formula	space group	system	functional	result
Ga3AsSb2 (0 1 0)	Imm2	19.3 Å film	PBE	mean NN distance 2.563 Å; film thickness (nucleus to nucleus) 17.65 Å; minimum nearest-neighbour distance 2.473 Å
Cs2PtC2 (11-20)	P-3m1	5.6 Å film	PBEsol	mean NN distance 2.128 Å; film thickness (nucleus to nucleus) 3.651 Å; minimum nearest-neighbour distance 1.276 Å
TaMoSe4	Cm	sheet, 2 layers	PBE+D3(BJ)	mean NN distance 2.554 Å; thickness excluding van der Waals radii 9.609 Å; avg. interlayer spacing 6.240 Å
Hf3ZrN4 (1 0 0)	Imm2	6.2 Å film	LDA	mean NN distance 2.111 Å; film thickness (nucleus to nucleus) 4.662 Å; minimum nearest-neighbour distance 2.041 Å
HfZrNi2Sn2 (11-20)	R3m	6.5 Å film	PBE	mean NN distance 2.592 Å; film thickness (nucleus to nucleus) 4.652 Å; minimum nearest-neighbour distance 2.535 Å
NbMo (1 0 0)	Cmmm	12.9 Å film	PBE	mean NN distance 2.719 Å; film thickness (nucleus to nucleus) 11.22 Å; minimum nearest-neighbour distance 2.640 Å
Ba2OS (11-20)	P3m1	6.9 Å film	PBE	mean NN distance 2.605 Å; film thickness (nucleus to nucleus) 5.125 Å; minimum nearest-neighbour distance 2.417 Å
orthorhombic CoTe2 (0 1 0)	-	12.6 Å film	PBE	mean NN distance 2.528 Å; film thickness (nucleus to nucleus) 11.43 Å; minimum nearest-neighbour distance 2.447 Å